Calculated properties

[PBE0@PBE] 3C-SiC (No. 216): theoretical lowest direct band-gap energy E_dir = 6.419 eV; vs measured: smallest direct gap = 6.0 eV (cubic, 300 K)
[EAM (force field)] cubic Ti4Fe3Co intermetallic (No. 229): VRH shear modulus G = 50.35 GPa, Young's modulus (Voigt–Reuss–Hill average) = 134.8 GPa, highest zone-center phonon frequency of the computed cell = 314.5 1/cm, energy relative to the composition-weighted average of TiFe and TiCo in their Pm-3m forms = -7.446 meV atom⁻¹, Poisson's ratio ν_H in the Hill approximation = 0.339, longitudinal sound speed in the polycrystalline material = 5.787 km s⁻¹